crystal; symmetry; case; method; remark; result
BaSr3Sb2O; I4mm; -; r²SCAN; -; calculated E_g^dir 1.153 eV
Sb2S3 (antimony(III) sulfide); -; neutral Sb antisite on the S site (2-fold site) in a sheet, 30 atoms per supercell; r²SCAN; -; "thickness t measured between outermost atomic centres 4.796 Å; avg. 1NN radial relaxation around the defect (+ outward, − inward) -0.037 Å; displacement d_max of the most displaced host atom 0.153 Å"
BaGaTaO5; C2/c; -; r2SCAN+D3(BJ); -; calculated E_g^dir 4.070 eV
Au7AgSn2Sb2; C2/m; neutral vacancy on the Au sublattice (12-fold site), 24 atoms per supercell; PBEsol; -; "avg. 1NN radial relaxation around the defect (+ outward, − inward) -0.029 Å; displacement d_max of the most displaced host atom 0.052 Å"
Ni2Cu13; P-1; -; PBEsol; -; bulk modulus B 177 GPa
PtSbAs; P21/c; (001) surface, 9.4 Å film; LDA; doubtful: it includes the strain energy of another functional's geometry; specific surface energy 1.1 J m⁻²
Hf2SiAsTe2; P-4m2; sheet, 1 layer; LDA; -; enthalpy of formation -0.8 eV/atom
ordered Ge1.5Si3.5C; P3m1; neutral O interstitial defect, 36-atom cell, μ_i = μ_i(pure element); HSE06; doubtful: it includes the strain energy of another functional's geometry; formation energy -3.3 eV
CoPt3; Pm-3m; (111) surface, 8.8 Å film; SCAN+rVV10; -; net spin moment 0.8 μB/atom
KLiRhF6; P312; -; GAM; -; net spin moment 0.1 μB/atom
NbCrS5; P2_1/m; -; HISS; -; "D(E) averaged from about 0.4 eV below to about 0.4 eV above E_F 0.121 states/eV per atom; near-E_F spin polarization 69.91 %; maximum atom-resolved spin moment 2.927 μB"
SnGe4Si; P1; In substituting for Sn (next to 2 Ge and 2 Si), 1 in 4; HSE06; -; energy of substitution 0.6 eV
La2S3 (lanthanum(III) sulfide); C2/m; (0 1 0)-oriented surface, 12.6-Å-thick slab; HISS; -; electron affinity χ 2.4 eV
Sn2Ge3STe4; Cm; -; sX-LDA; -; "calculated largest energy gap near the Fermi level 0.620 eV; calculated energy of the lowest unoccupied state relative to the highest occupied state 0.620 eV"
D022 titanium trialuminide; -; Ru dopant on an Al site (site 2 of 2), site fraction 1/27; HSEsol; -; D(E) averaged from about 0.4 eV below to about 0.4 eV above E_F 0.350 states/eV per atom
(0 1 0) ordered Mg0.5Zn0.5S surface; Pmc2_1; 20.3-Å-thick slab; r2SCAN+D3(BJ); doubtful: it includes the strain energy of another functional's geometry; specific surface energy 0.8 J m⁻²
(1 0 0) TaNi2Al5 surface; I4/mmm; 9.8-Å-thick slab; PBEsol; -; specific surface energy 1.9 J m⁻²
ordered WSe1.5Te0.5; P-6m2; As dopant on a Se site (site 3 of 3), site fraction 1/18; HSE06+D3(BJ); -; calculated energy of the lowest unoccupied state relative to the highest occupied state 0.000 eV
Co4MnAlGa2; P4/mmm; -; HSE06; -; calculated bandgap 0.0 eV
Pd5PtB4; C2; -; HSE06; -; V/N 12 Å³/atom
(0 0 1) In2GaAlSe6 surface; C2/c; 7.9-Å-thick slab; PBEsol; -; specific surface energy 0.4 J m⁻²
FeCo3Ge; Cmcm; -; r²SCAN; -; wavenumber of the lowest-lying optical phonon at the Brillouin zone centre (negative if imaginary) 69.41 cm⁻¹
La2Ir3AgSb4; P-4m2; -; r²SCAN; -; D(E) averaged from about 0.4 eV below to about 0.4 eV above E_F 0.449 states/eV per atom
(0 0 1) HfTi2Sb surface; Cmcm; 7.8-Å-thick slab; SevenNet-0 (machine-learned potential); -; specific surface energy 1.5 J m⁻²
Mg2YAs2; -; (11-20) film, about 11 Å thick (on the ordered crystal's own axes); TASK; -; WF 2.8 eV
(1 0 0) V7Mo2 surface; C2/m; 17.9-Å-thick slab; r²SCAN; -; specific surface energy 3.0 J m⁻²
Pb4Sn4S4TeSe3; Cm; -; N12; doubtful: the cells may differ in a second way, such as a distortion that only some of them made, so their differences needn't come from the stated change; mixing energy relative to PbSnSSe and PbSnSTe in the R-3m structure -0.198 meV atom⁻¹
Y2CuO4; Cmce; -; SevenNet-l3i5 (machine-learned potential); -; V/N 13 Å³/atom
kesterite copper zinc tin selenide; -; Ga dopant on a Sn site, site fraction 1/4; r²SCAN; -; "unit-cell edge length a 5.655 Å; cell parameter along the c axis 11.37 Å; mean dopant–neighbour distance over the 4 closest atoms 2.440 Å; volume change per atom -1.686 %"
HgS; Pmn21; (100) surface, 15.3 Å film; PBEsol; -; specific surface energy 0.0 J m⁻²
(1 1 0) MgLa2Al surface; P4/mmm; 5.3-Å-thick slab; PBEsol; -; D(E) averaged from about 0.2 eV below to about 0.2 eV above E_F 0.994 states/eV per atom
MgY2Pd3Al4; P-4m2; neutral Y antisite on the Mg site, 40-atom cell, μ_i = μ_i(pure element); PBEsol; -; formation energy 0.2 eV